NaTeAsO$_{5}$ (space group P-1)
functional: DFT-r2SCAN
ρ: 4.406 g/cc
avg. NN distance r$_{NN}$: 1.826 Å
a-axis lattice constant: 5.847 Å
unit-cell edge length b: 6.690 Å
unit-cell parameter c: 7.103 Å
mean bond length at the As site for 4-fold coordination: 1.704 Å